Simulation summary

Fe3CoAl4 [I4/mmm] | DFT (r2SCAN) | ρ 5.69 g/cm³ | energy above the lowest-energy combination of other phases 56 meV/atom | cohesive energy 4.40 eV atom⁻¹ | N(EF) 0.40 per eV per atom
SrBiS2F [P4/nmm, no. 129] | rev-vdW-DF2 | ρ 5.52 g/cm³ | energy above the lowest-energy combination of other phases 4 meV/atom
cobalt pyrovanadate [P21/c, no. 14] | r2SCAN+U | ρ 4.28 g/cm³ | energy above the lowest-energy combination of other phases -8 meV/atom
Ni3PtSi4 [P21/m, no. 11] | DFT (r2SCAN) | ρ 7.89 g/cm³ | energy above the lowest-energy combination of other phases 6 meV/atom | cohesive energy 5.32 eV atom⁻¹ | N(EF) 0.27 per eV per atom
CsIn3O5 [Pnma] | DFT (r2SCAN) | ρ 6.56 g/cm³ | energy above the lowest-energy combination of other phases -23 meV/atom | cohesive energy 4.25 eV atom⁻¹
HoRuGa3 [Pm-3m, no. 221] | DFT (r2SCAN) | ρ 9.21 g/cm³ | energy above the lowest-energy combination of other phases -3 meV/atom | N(EF) 0.32 per eV per atom
BaAuSb [P63/mmc, no. 194] | DFT (r2SCAN) | ρ 8.06 g/cm³ | energy above the lowest-energy combination of other phases -127 meV/atom | cohesive energy 3.75 eV atom⁻¹ | N(EF) 0.03 per eV per atom
TlIn3 [Pm-3m, no. 221] | DFT (r2SCAN) | ρ 8.34 g/cm³ | energy above the lowest-energy combination of other phases 39 meV/atom | cohesive energy 2.30 eV atom⁻¹ | N(EF) 0.44 per eV per atom
TaAu4 [I4/m, no. 87] | DFT (r2SCAN) | ρ 18.60 g/cm³ | energy above the lowest-energy combination of other phases 85 meV/atom | cohesive energy 4.31 eV atom⁻¹ | N(EF) 0.65 per eV per atom
TmCuTe2 [R-3m, no. 166] | DFT (r2SCAN) | ρ 5.85 g/cm³ | energy above the lowest-energy combination of other phases 186 meV/atom
B20 cobalt monosilicide | r2SCAN+rVV10 | ρ 6.90 g/cm³ | energy above the lowest-energy combination of other phases -111 meV/atom | cohesive energy 5.41 eV atom⁻¹ | N(EF) 0.14 per eV per atom [experiment: density 6.6 g/cm³ (cubic)]
Sr3Ga3N5 [P-1, no. 2] | DFT (r2SCAN) | ρ 5.34 g/cm³ | energy above the lowest-energy combination of other phases -2 meV/atom | cohesive energy 4.21 eV atom⁻¹ [experiment: density 5.322 g/cm³ (triclinic, calculated from X-ray cell)]
FeCo7 [Im-3m, no. 229] | DFT (r2SCAN) | ρ 8.79 g/cm³ | energy above the lowest-energy combination of other phases 4 meV/atom | cohesive energy 4.77 eV atom⁻¹ | N(EF) 0.83 per eV per atom
Gd2HgO4 [C2/m, no. 12] | DFT (r2SCAN) | ρ 8.87 g/cm³ | energy above the lowest-energy combination of other phases -37 meV/atom | cohesive energy 5.65 eV atom⁻¹
GeAs2Te4 [R-3m] | DFT (r2SCAN) | ρ 6.02 g/cm³ | cohesive energy 2.65 eV atom⁻¹ [experiment: density 6.26 g/cm³ (trigonal, X-ray density)]
Mn2Pt5Ge [Pbam, no. 55] | r2SCAN+rVV10 | ρ 16.23 g/cm³ | energy above the lowest-energy combination of other phases -13 meV/atom | cohesive energy 5.75 eV atom⁻¹ | N(EF) 0.15 per eV per atom
ZnSnSb2 [I-42d] | r2SCAN+rVV10 | ρ 5.72 g/cm³ | energy above the lowest-energy combination of other phases -41 meV/atom | cohesive energy 2.77 eV atom⁻¹ [experiment: density 5.752 g/cm³ (chalcopyrite, X-ray)]
V2Sb24O41 [P222, no. 16] | DFT (r2SCAN) | ρ 5.99 g/cm³ | energy above the lowest-energy combination of other phases 65 meV/atom | cohesive energy 4.25 eV atom⁻¹
La2O [R-3m, no. 166] | rev-vdW-DF2 | ρ 6.47 g/cm³ | energy above the lowest-energy combination of other phases 206 meV/atom | N(EF) 1.22 per eV per atom
SrLa4Te5 [I4/mmm] | r2SCAN+rVV10 | ρ 6.22 g/cm³ | energy above the lowest-energy combination of other phases 15 meV/atom | cohesive energy 5.00 eV atom⁻¹ | N(EF) 0.61 per eV per atom
chalcopyrite silver gallium sulfide | DFT (r2SCAN) | ρ 4.66 g/cm³ | energy above the lowest-energy combination of other phases -71 meV/atom | cohesive energy 3.54 eV atom⁻¹ [experiment: density 4.7 g/cm³ (chalcopyrite, 298 K)]
Y2PPo [I41/amd, no. 141] | DFT (r2SCAN) | ρ 6.34 g/cm³ | energy above the lowest-energy combination of other phases 139 meV/atom | N(EF) 0.39 per eV per atom
PrGaTe2 [Cmcm] | r2SCAN+rVV10 | ρ 6.03 g/cm³ | energy above the lowest-energy combination of other phases 39 meV/atom | N(EF) 0.10 per eV per atom
BaMg2V2O8 [I41/acd, no. 142] | r2SCAN+U | ρ 4.24 g/cm³ | energy above the lowest-energy combination of other phases -22 meV/atom
Cs2TeS2 [Cmc21, no. 36] | r2SCAN+rVV10 | ρ 4.27 g/cm³ | energy above the lowest-energy combination of other phases -38 meV/atom | cohesive energy 3.09 eV atom⁻¹
perovskite calcium manganite [Pnma, no. 62] | DFT (r2SCAN) | ρ 4.64 g/cm³ | energy above the lowest-energy combination of other phases 6 meV/atom | cohesive energy 5.38 eV atom⁻¹
Y3TeSe3 [I4132] | DFT (r2SCAN) | ρ 5.10 g/cm³ | energy above the lowest-energy combination of other phases 58 meV/atom | cohesive energy 5.17 eV atom⁻¹ | N(EF) 0.36 per eV per atom
FeCo [R-3m, no. 166] | DFT (r2SCAN) | ρ 8.24 g/cm³ | energy above the lowest-energy combination of other phases 229 meV/atom | cohesive energy 4.69 eV atom⁻¹ | N(EF) 0.58 per eV per atom [experiment: FeCo (phase not stated): density 8031 kg/m³]
Mo9NiSi6 [Cm] | r2SCAN+rVV10 | ρ 8.13 g/cm³ | energy above the lowest-energy combination of other phases 77 meV/atom | cohesive energy 5.85 eV atom⁻¹ | N(EF) 0.71 per eV per atom
molybdenum diphosphide [Cmc21, no. 36] | r2SCAN+rVV10 | ρ 5.96 g/cm³ | energy above the lowest-energy combination of other phases -30 meV/atom | cohesive energy 4.94 eV atom⁻¹ | N(EF) 0.17 per eV per atom
double perovskite Ba2ScSbO6 | DFT (r2SCAN) | ρ 6.42 g/cm³ | energy above the lowest-energy combination of other phases -126 meV/atom | cohesive energy 5.72 eV atom⁻¹ [experiment: Ba2ScSbO6 (tetragonal): density 6.54 g/cm³]
GeSiO4 [P3121, no. 152] | DFT (r2SCAN) | ρ 3.50 g/cm³ | energy above the lowest-energy combination of other phases 49 meV/atom | cohesive energy 5.66 eV atom⁻¹